DFT results

TASK run on an O vacancy near the interface of Al2O3 on 4H-SiC(0001), 5.9 Å into the amorphous Al2O3 from interface 1, the Si face, (0001), of 4H-SiC against Al2O3, at a site bonded to 3 Al (remark: one site in one model; a metastable level in HSE06; includes a wider rearrangement of the stack; not converged with the cell's size; the same calculation in HSE06 missed its lab check) finished: ε(+1/0) − E_VBM, 4H-SiC = 1.33 eV